Calculated properties

When FrNiFeF<sub>6</sub> (Imma) is calculated with r2SCAN+U, the effective DOS N<sub>v</sub> (T = 300 K) is 1.5e+20 cm⁻³, the energy separation to the next valence band of the same spin is 0.24 eV and the depth of the opposite-spin valence-band top below the VBM is 0.08 eV.